compound & case & theory & remark & result \\
\hline
Si & Er_Si defect, charge state -1, off-center Er, free-carrier scattering neglected, defect concentration 1×10²⁰ cm⁻³ & r²SCAN + T-matrix and Boltzmann transport & this method missed its lab check on dopants that give free carriers; rough, as an atom is too loosely held to be harmonic & κ_L (300 K, boundary MFP 20 nm) 11.3 W/(m K); κ_L (300 K, boundary MFP 100 nm) 18.9 W/(m K); κ_L (300 K, boundary MFP 1000 nm) 24.3 W/(m K) \\
wurtzite AlN with Ca on 4.17% of the cation sites and Ge on 4.17% of the cation sites & stress-free, one quasi-random Al44Ca2Ge2N48 cell & LDA & not checked against measurements & a-axis lattice constant 3.115 Å; cell parameter c 4.980 Å \\
gaseous RuCpEt(CO) & name: carbonyl(cyclopentadienyl)(ethyl)ruthenium & binary-encounter-Bethe (BEB) theory on Hartree-Fock orbitals with an ωB97M-V threshold & not checked against measurements; Hartree-Fock's electronic state may differ from DFT's & Maxwellian electron-impact ionization rate coefficient at T_e = 2 eV 1e-15 m³/s; Maxwellian electron-impact ionization rate coefficient at T_e = 3 eV 6.3e-15 m³/s; Maxwellian electron-impact ionization rate coefficient at T_e = 5 eV 3.5e-14 m³/s; Maxwellian electron-impact ionization rate coefficient at T_e = 10 eV 1.7e-13 m³/s \\
breaking of the Si-O bond in a cluster model of SiO2, SiF3-OSiH3, on reaction with H2SO4 in the aqueous phase & reactants plus 3 explicit H2O, preformed etchant complex conc. 1 M, associative mechanism & LC-ωPBE-D3(BJ)/SMD//B3LYP-D4 & this method missed its lab check; the change with temperature is unreliable & base-10 logarithm of the per-bond Eyring rate in s⁻¹ at 80 °C and a pre-associated etchant concentration of 1 mol L⁻¹ 1.0; base-10 logarithm of the per-bond Eyring rate in s⁻¹ at 160 °C and a pre-associated etchant concentration of 1 mol L⁻¹ 1.4 \\
α-cristobalite SiO2(101) with 4.9 single silanols per nm² & reaction O-H* + ZrCp(NMe2)3 → O-Zr(C5H5)(NMe2)2* + HNMe2 (first ligand exchange), 1.63 nm² cell & HSE06-D3(BJ)//r²SCAN+rVV10 & r2SCAN+rVV10 missed its lab check on barriers; a barrierless path may exist; a higher saddle may lie on the way; the saddle covers only a later part of the step & E_act, measured from the start of the reaction coordinate 0.22 eV; apparent activation energy (TS relative to the separated reactants) -1.12 eV; reverse barrier from the adsorbed products 0.31 eV; maximum uphill energy along the full pathway through desorption, from any state to any later one 0.22 eV \\
amorphous InGaZnO4 of low density (5.24 g/cm³) & O atom (of a hydroxyl; neighbours Zn at 2.04 Å (which has 4 O), Zn at 2.18 Å (5 O), In at 2.24 Å (5 O); H at 0.968 Å; 0.97 Å from the defect) at interstitial H (charge -1; as a hydroxyl; nearest metals Zn at 2.5 Å, In at 2.7 Å, Zn at 2.7 Å, Ga at 3.0 Å and Zn at 3.2 Å) & LAK on r²SCAN geometries & such values missed their lab check; a learned potential made the glass; metals trap two of the electrons, and in HSE06 such forms are almost never as stable as charge +1; includes a lasting rearrangement of the glass & ¹⁷O quadrupole coupling C_Q (eQV_zz/h) -6.92 MHz; quadrupolar asymmetry parameter η_Q 0.29 \\
gaseous Ir(CO)(PF3) & name: carbonyl(trifluorophosphine)iridium & binary-encounter-Bethe (BEB) theory on Hartree-Fock orbitals with an ωB97M-V threshold & not checked against measurements; Hartree-Fock's electronic state may differ from DFT's & σ_ion (total, electron impact, 10 eV) 0.206 Å²; σ_ion (total, electron impact, 12 eV) 0.866 Å²; σ_ion (total, electron impact, 15 eV) 2.14 Å²; σ_ion (total, electron impact, 20 eV) 4.12 Å²; σ_ion (total, electron impact, 30 eV) 8.01 Å²; σ_ion (total, electron impact, 50 eV) 11.8 Å² \\
amorphous Al2O3 surface bearing 7.2 OH groups per nm² & full inhibitor layer of trimethoxy(phenyl)silane (bound by SiPh(OMe)3 + H* → SiC8H11O2* + CH4O), grafting density 2.7 molecules/nm², 1.11 nm² simulation cell & r²SCAN+rVV10 & one patch of a glass that a learned potential made; sensitive to the site; the full layer is bonded otherwise than a lone molecule; the slab has a lower form & top of the occupied states of the slab on the absolute (vacuum) energy scale -6.07 eV; conduction-band edge of the slab with respect to the vacuum level -1.49 eV \\